Computed values

Formula & Space group & Case & Functional & Result & lab value \\
\hline
tetragonal PtNi₃(110) & No. 123 & 3.7 Å film & DFT (PBEsol) & mean density of states in a window of roughly ±0.2 eV centred on EF 1.653 states/eV per atom; spin polarisation of the electronic states near the Fermi level -68.27 %; highest spin magnetic moment among all atomic sites 0.799 μB & - \\
InGaSe2 & Cm & sheet, 1 layer & HSE06@PBE & E_vac − E_VBM 6.26 eV & - \\
tetragonal BiYO₂Te(100) & No. 107 & 7.8 Å film & HSE06@PBE & E_vac − E_CBM 2.34 eV & - \\
tetragonal InAgTe₂(100) & No. 113 & 7.3 Å film & r2SCAN+D3(BJ) & calculated band-gap energy 1.01 eV & bulk InAgTe2 (I-42d): band gap = 0.95 eV (300 K, thermal gap) \\